{"formula": "TiCu2Zn", "sg": "Fm-3m", "xc": "r²SCAN", "ρ(300 K) [micro-ohm cm]": 16.6}
{"formula": "Ti-Au-Cd compound TiAuCd6", "sg": "P4/nmm", "xc": "r2SCAN+rVV10", "magnetic moment [Bohr magnetons per atom]": 0.00}
{"formula": "Li4AlH3O2", "sg": "R-3m", "xc": "r2SCAN+D4", "magnetic moment [Bohr magnetons per atom]": 0.00}
{"formula": "Rb8Ge3S8", "sg": "Cm", "xc": "r2SCAN+rVV10", "magnetic moment [Bohr magnetons per atom]": 0.00}
{"formula": "Sr-Pd-Ga compound SrPd2Ga", "sg": "P63/mmc", "xc": "r²SCAN", "magnetic moment [Bohr magnetons per atom]": 0.00}
{"formula": "Zr-Tl compound Zr3Tl4", "sg": "P4/mbm", "xc": "r²SCAN", "heat of formation [eV atom⁻¹]": 0.01}
{"formula": "actinium scandium oxide (AcScO3)", "sg": "R3m", "xc": "r2SCAN+rVV10", "volume [Å^3/atom]": 16.1}
{"formula": "thorium palladium silicide (ThPd2Si2)", "sg": "I4/mmm", "xc": "r²SCAN", "fraction of incident solar radiation absorbed by a flat surface [%]": 46, "−Re(ε)/Im(ε) at a wavelength of 633 nm": 0.00, "reflectivity at 633 nm [%]": 49, "luminous transmittance in daylight (10 nm film) [%]": 27, "reflectance difference between polarizations at 633 nm [points]": 3, "mean interband contribution to Im ε between 800 and 2500 nm": 21.8}